First-principles data

## model Cu native oxide (Cu2O(100), [μ-OH] = 5.6 nm⁻²) vs. a-SiO2 ([OH] = 4.1 nm⁻²), initial uptake of (2,4-dimethylpentadienyl)(ethylcyclopentadienyl)ruthenium with no inhibitor, precursor at 10 Pa
transition-state theory on HSE06-D3(BJ)//r2SCAN+rVV10 (no better than guessing on published processes) results
remark: r2SCAN+rVV10 missed its lab check on sticking probabilities; first steps on ideal surfaces, not a film's selectivity; one patch of a glass that a learned potential made; the limits are for a further step that takes 1 s or no time; the slab has a lower form; this approach missed its lab check on selectivity; uptake on SiO2 is rough; uptake on oxidised Cu may be too low
lower bound of log10 of the oxidized-Cu-to-SiO2 uptake-rate ratio at 150 °C: -8.7
upper bound on log10(rox-Cu/r_SiO2) at 150 °C: 8.0